The recoil ejection of F from the surface of aluminum (110) (clean starting surface, added fluorine coverage 2.2 nm⁻²) (topmost F, bonded to 1 surface Al atom, initial velocity along the outward normal, 0.90 nm² supercell, T = 0 K) was studied in r²SCAN molecular dynamics (remark: not checked against measurements), where its estimated final outward KE of ejected F following a recoil of 7.01 eV equals 0.58 eV and its estimated final outward KE of ejected F following a recoil of 7.978 eV equals 1.80 eV.
Within r²SCAN molecular dynamics, the recoil ejection of F from the surface of initially bare amorphous InGaZnO4, then with 3.4 HF per nm² added (F atom 0.90 Å below the topmost atom, with 1 F-In bond to the surface, recoil along the outward surface normal, 1.16 nm² cell, 0 K) (remark: not checked against measurements; a learned potential made the glass) is found to have an estimated final outward KE of ejected F following a recoil of 7.705 eV of 1.64 eV.